Calculated properties

Q: What does DFT-r2SCAN give for trigonal Al$_3$Cu$_2$(10$\bar{1}$0) in No. 164?
A: The vacuum work function is 4.51 eV.

Q: What does DFT-r2SCAN give for FeNbSb half-Heusler(110) (spin-paired calculation)?
A: The vacuum work function is 4.12 eV.

Q: What does DFT-r2SCAN give for the Al₂Ge₂Tb (0001) surface in #164?
A: The vacuum work function is 4.14 eV.

Q: What does DFT-r2SCAN give for L12 AlCu$_3$(221)?
A: The vacuum work function is 4.64 eV.

Q: What does DFT-r2SCAN give for the (50-1) surface of Fe8Co2Ga in C2/m?
A: The vacuum work function is 3.87 eV.

Task: estimate the DFT-r2SCAN result for tetragonal Co$_3$Fe$_2$(110) in No. 139.
Answer: vacuum work function 4.89 eV

Task: estimate the DFT-r2SCAN result for orthorhombic CoYSi$_2$(101) in No. 63 (spin-paired calculation).
Answer: vacuum work function 4.30 eV

Q: What does DFT-r2SCAN give for rhombohedral Hf$_5$Al$_2$N$_3$(01$\bar{1}$2) in No. 166?
A: The vacuum work function is 3.52 eV.